When tetragonal GaSiTe4 (I-4, no. 82) is calculated with DFT (PBEsol), the density of states N(E) averaged over approximately EF ± 0.4 eV is 0.535 states/eV per atom.
When a Bi_Ge center (site 2 of 4) in trigonal SnGe2Se2Te (P3m1, no. 156) (1-in-12 replacement) is calculated with DFT (PBEsol), the substitution energy E_sub is 0.35 eV.
When a Ge_Te center in rhombohedral PtTe (R-3m, no. 166) (1-in-14 replacement) is calculated with r²SCAN+rVV10 (remark: doubtful), the substitution energy E_sub is 0.52 eV.
We ran PET-OMAD-S (machine-learned potential) on a (100)-oriented monoclinic LaSc2Rh9 surface (C2/m, no. 12) (film 4.2 angstroms in thickness) and found that its surface energy per unit area is 1.82 J/m2.
We ran r2SCAN meta-GGA on a neutral V_Ti center (site 1 of 2) in orthorhombic Ti2Ta2CoAl7 (Imm2, no. 44) (24-atom cell, μi = μi(pure element)) and found that its energy of formation is 2.44 eV.
We ran TASK on a (10-10)-oriented hexagonal IrCu3 surface (P6_3/mmc, no. 194) (film 13.4 angstroms in thickness) and found that its computed E_gap is 0.00 eV.
We ran DFT (PBEsol) on hexagonal Ca6NiAs2 (P-62m, no. 189) and found that its elastic stiffness coefficient c33 is 67.89 GPa, its elastic stiffness coefficient c44 is 22.97 GPa, its Poisson's ratio from the Hill-averaged bulk and shear moduli is 0.275, its longitudinal sound speed in the polycrystalline material is 4.701 km s⁻¹, its speed of sound (shear waves, polycrystal) is 2.621 km s⁻¹ and its ΘD (elastic) is 294.4 K.
When YNb2O6 (C2/m) is calculated with DFT (PBEsol), the lowest zone-center optical phonon frequency (negative if imaginary) is 77.69 cm⁻¹.
We ran MS-PBEl on a neutral V_P center (site 2 of 4) in monoclinic In2GaP2As (Pm, no. 6) (calculated in a cell of 24 atoms) and found that its computed maximum gap around the Fermi energy is 0.212 eV and its computed HOMO-LUMO gap is 0.000 eV.
When a neutral Ru_La center in orthorhombic LaYRu2Zn (Imm2, no. 44) (calculated in a cell of 30 atoms) is calculated with r2SCAN meta-GGA, the average outward breathing displacement of the defect's nearest neighbours is -0.127 Å and the largest atomic shift in the host crystal is 0.742 Å.
When a Mn_Rh center in rhombohedral Sr3YRhO6 (R-3c, no. 167) (1-in-4 replacement) is calculated with DFT (PBEsol), the net μ_spin per cell is 4 Bohr magnetons and the largest atomic spin magnetic moment is 3.243 Bohr magnetons.
When an In_Mo center (site 4 of 4) in trigonal ordered MoS1.75Te0.25 (P3m1, no. 156) (1-in-12 replacement) is calculated with rVV10 (remark: doubtful), the net μ_spin per cell is 0.080 Bohr magnetons and the largest atomic spin magnetic moment is 0.016 Bohr magnetons.